DFT results

ωB97M-V//r²SCAN+rVV10 gives the etch step *Al + *OH + HF(g) + HF(g) → *Al-F + HF(g) + H2O(g) (HF turning OH into H2O, with a second HF as the proton's relay) on hydroxylated α-Al2O3(0001), with 15.3 bridging OH per nm² (1.37 nm² cell) (remark: not checked against measurements; a better way to the gas may need less; a surface atom is also pulled from its site) a desorption energy of the two gaseous products together of 2.21 eV.